DFT results

Q: What does PET-MAD-S 1.6 (machine-learned potential) give for tetragonal BaScP (barium scandium phosphide) [P4/nmm, no. 129]?
A: The minimum optical phonon frequency ω_min at the Γ point (imaginary modes negative) is 49.24 cm⁻¹.